Computed values

Task: estimate the DFT (r2SCAN) result for the point defect Se_Br in Sr2NBr (R-3m, #166).
Answer: full width at half maximum of the defect emission at 300 K 0.37 eV and HR factor of the defect 12.2

Task: estimate the DFT (r2SCAN) result for the point defect H_i in Lu2Pd (I4/mmm, #139).
Answer: binding energy E_b of one inserted H atom 1.17 eV, volume change on inserting one H atom -2.4 Å3 and H-induced change in net cell magnetic moment (one atom added) 0.00 μB

Task: estimate the the learned potential PET-MAD (on structures that it relaxed and DFT didn't) result for LiLa2Mg3 (P4_332, #212) (ion: H, by: interstitial).
Answer: H interstitial migration barrier (MLIP) 0.17 eV and ML-potential 3D percolation barrier for interstitial H migration 0.17 eV

Q: What does HSE06, with the vacuum from r²SCAN+rVV10 give for the (0001) surface of HfBrCl (P-3m1)?
A: The E_vac − E_VBM (HSE06) is 3.99 eV and the depth of the HSE06 conduction band edge below the vacuum level at the most stable surface is 2.71 eV.

Q: What does DFT (r2SCAN) give for ZrOsGe (Pnma, #62)?
A: The calculated density is 11.63 g cm⁻³, the formation energy with respect to competing phases is 41 meV/atom, the cohesive energy is 6.56 eV atom⁻¹ and the N(E_F) is 0.07 per eV per atom.

Task: estimate the DFT code (r²SCAN) result for Au on 3-plane BeTe on GaAs(110).
Answer: electron barrier Φ_e 1.11 eV

Task: estimate the r²SCAN+rVV10 result for LiInO2 (Pna21).
Answer: enthalpy of formation -1.90 eV atom⁻¹

Task: estimate the DFT (r2SCAN) result for a Li2CdPb(331) slab (F-43m, #216).
Answer: specific surface energy 0.49 J m⁻²

Q: What does VASP (RPBE) give for the (111) surface of rhodium strained by +2% and held at 135 °C under a pressure of 100 Pa?
A: The lowest ΔE for place exchange with the second layer is 0.00 eV, the activation energy for O + H is 1.27 eV, the forward activation energy of the OH + H step is 0.96 eV and the log10(cleaning time/s) is 2.06.

Q: What does VASP (PBEsol with hybrid band edges) give for GaSe:Cd (N_Cd = 10^16.55 cm⁻³, T_growth = 740 °C, anion share = 1)?
A: The log₁₀ of the free-hole density n_h in cm⁻³ is 15.97, the log10 of the compensating charge concentration in cm⁻³ is 15.87 and the supersaturation (μ − μ_sat) is -0.281 eV.

Task: estimate the VASP (PBEsol with hybrid band edges) result for 4H-SiC:Al ([Al] = 10^18.82 cm⁻³, growth temperature 1600 °C, anion share 1).
Answer: log₁₀ of the free-hole density n_h in cm⁻³ 16.49, acceptor ionisation energy 0.354 eV, log10 of the compensating charge concentration in cm⁻³ 15 and supersaturation (μ − μ_sat) -0.414 eV

Task: estimate the DFT (r2SCAN) result for AcS (Fm-3m, #225).
Answer: area-averaged γ of the equilibrium crystal shape (ECS) 0.63 J m⁻², equilibrium morphology flatness 1, elongation of the equilibrium crystal shape 1 and formation energy ΔE_f for a 5 nm crystallite -2.133 eV atom⁻¹